Calculated properties

Formula & Space group & Case & Theory & Result \\
\hline
CuPt$_5$ & P$\bar{6}$2m, #189 & [0001], [1$\bar{1}$00] shear strain component = +3.6% & r2SCAN & DOS within ~0.2 eV of E$_F$ 1.556 states/eV per atom; ΔE vs. the undeformed cell 2.212 meV per atom; τ 1.310 GPa \\
ordered NbS$_{0.5}$Se$_{0.5}$Te & P3m1, #156 & P3m1 ordering, 0% unlike pairs & r2SCAN+rVV10 & volume per atom 24.3 Å³/atom \\
HfNb$_2$O$_8$W & Cmmm, #65 & - & PBEsol & wavenumber of the lowest-lying optical phonon at the Brillouin zone centre (negative if imaginary) 78.56 cm⁻¹ \\
AuBaBiSe$_3$ & P2$_1$/m, #11 & - & PBEsol & formation energy per atom -0.82 eV per atom \\
ordered Mg$_{0.5}$Zn$_{0.5}$O & Pna2$_1$, #33 & - & PBEsol & volume per atom 11.9 Å³/atom \\
F$_6$Te & Im$\bar{3}$m, #229 & pressure: 6 GPa & MN15-L & electron band mass 0.62 mₑ \\
BMg$_2$Pt$_4$ & Cmmm, #65 & biaxially strained by -1% in the (001) plane & HSE03 & calculated band gap 0.00 eV \\
BiSbSe3 & - & sheet & PBEsol & calculated min. direct gap 1.033 eV \\